Q: What does PBE+D3(BJ) give for As substituting for Se in SnPtS3Se (space group P3m1) (under -0.8% of biaxial strain in the (0001) plane (on the ordered crystal's own axes), 1 in 4) (remark: doubtful: the moment doesn't fit the electron count, so bands are partly filled on this k-mesh)?
A: The calculated largest energy gap near the Fermi level is 0.251 eV and the calculated gap between the highest occupied and lowest unoccupied levels is 0.000 eV.

Task: estimate the PET-OMat-S (machine-learned potential) result for an yttrium atom occupying a zirconium lattice site in ordered Hf0.25Ti0.25Zr0.5O2 (space group No. 21) (site fraction 1/6).
Answer: ΔE_sub 1.6 eV

Q: What does PBE give for a neutral niobium vacancy defect in TaNbO5 (space group No. 25) (28-site supercell) (remark: doubtful: the moment doesn't fit the electron count, so bands are partly filled on this k-mesh)?
A: The net spin magnetic moment per cell is 2.527 Bohr magnetons and the max. atomic spin moment ms is 0.860 Bohr magnetons.

Q: What does PBE+D3(BJ) give for an arsenic atom occupying a sulfur lattice site (site 1 of 5) in Sn3S5Se (space group No. 156) (site fraction 1/20)?
A: The ΔE_sub is 1.8 eV.